Calculated properties

Q: What does PBE+D3(BJ) give for a sheet of PtS2 [P-3m1] (3 layers)?
A: The CBM depth below vacuum is 4.87 eV.

Task: estimate the DFT (PBE) result for As substituting for O in rutile GeO2 [P42/mnm] (1 in 16).
Answer: cell parameter a 5.247 Å, length of lattice vector c 2.817 Å, average nearest-neighbor distance at the 3-coordinate dopant site 2.491 Å and per-atom volume change ΔV/V_0 32.35 %

Task: estimate the GFN1-xTB (tight binding) result for Al2 Ga2 N1 P3 [Cm, no. 8].
Answer: volume per atom 19.3 Å^3/atom

Q: What does GFN1-xTB (tight binding) give for C1 Si2 [P3m1, no. 156]?
A: The near-Fermi-level density of states (DOS, window half-width ≈ 0.4 eV) is 0.112 states/eV per atom.